{"formula": "monoclinic Ag1 Co6 Rh3 Ru4", "sg": "Pm", "xc": "PBEsol", "formation energy [eV/atom]": 0.20}
{"formula": "hexagonal Cu1 Ga2 In1 O4", "sg": "P-6m2", "xc": "LDA", "formation energy [eV/atom]": -1.61}
{"formula": "monoclinic Mo3 Nb1 S7 Se1", "sg": "Cm", "xc": "rVV10", "formation energy [eV/atom]": -0.97}
{"formula": "rhombohedral Ge1 K1 P1", "sg": "R3m", "xc": "PBEsol", "formation energy [eV/atom]": -0.31}
{"formula": "monoclinic In6 S2 Se2 Te5", "sg": "C2/m", "xc": "r²SCAN+D3(BJ)", "formation energy [eV/atom]": -0.51}
{"formula": "trigonal Br6 Mg1 Sn1", "sg": "P312", "xc": "PET-MAD-S 1.6 (machine-learned potential)", "formation energy [eV/atom]": -1.15}
{"formula": "Li2Ga2SiS6", "sg": "Cc", "xc": "LDA", "remark": "doubtful: it includes the strain energy of another functional's geometry", "formation energy [eV/atom]": -1.00}
{"formula": "orthorhombic Al2 Co2 Cu1 Ir1 Mn2", "sg": "Fmm2", "xc": "vdW-DF2", "remark": "doubtful: it includes the strain energy of another functional's geometry", "formation energy [eV/atom]": -0.30}